intralayer Mo interstitial in free-standing monolayer Janus 2H-MoSSe by HSE06 (remark: the same atoms are lower as another defect; such values missed their lab check) => E(0/1-) - E_VBM 1.93 eV, E_CBM - E(0/1-) 0.17 eV, position of the 0/-1 defect transition level relative to E_vac -4.13 eV, E(1-/2-) - E_VBM 2.34 eV, E_CBM - E(1-/2-) -0.23 eV, position of the -1/-2 defect transition level relative to E_vac -3.73 eV
cubic Y2O3 [Ia-3], Ga on Y's site, on the 8a site with 6 O neighbours at a mean 2.28 Å by r²SCAN with HSE06 band edges + a polaron self-interaction correction (remark: the host's gap may be too narrow; the carriers probably lie mostly on the host's atoms) => E(1+/0) - E_VBM 0.91 eV, E_CBM - E(1+/0) 4.75 eV